Calculated properties

1. ferroelectric orthorhombic HfO<sub>2</sub>, H<sub>i</sub>–Ta<sub>Hf</sub> center, charge -3, spin 1/2, about C1 symmetry, nucleus: Hf with 8 O at 2.03 to 2.61 Å, 3.65 Å from the atom with the most spin: DD-PBE0 on HSE06 geometries (remark: hardly checked against measurements for such a metal; the electron may be partly the host's own; the isotropic part lacks core polarization) isotropic hyperfine coupling constant of ¹⁷⁷Hf 18.2 MHz, ¹⁷⁷Hf dipolar HFC A<sub>dip</sub> (A∥ = A<sub>iso</sub> + 2A_dip) 0.47 MHz
2. ordered Hf<sub>0.5</sub>Zr<sub>0.5</sub>O<sub>2</sub> [Pc, no. 7], Ti<sub>Hf</sub>–La<sub>Zr</sub> center, polar orthorhombic phase, Hf and Zr in alternate (001) planes, charge -2, spin 1/2, about C1 symmetry, nucleus: Hf with 7 O at 2.04 to 2.23 Å, 3.49 Å from the atom with the most spin: HSE06 (remark: hardly checked against measurements for such a metal; the isotropic part lacks core polarization) isotropic hyperfine coupling constant of ¹⁷⁷Hf 5.04 MHz, ¹⁷⁷Hf dipolar HFC A<sub>dip</sub> (A∥ = A<sub>iso</sub> + 2A_dip) 0.17 MHz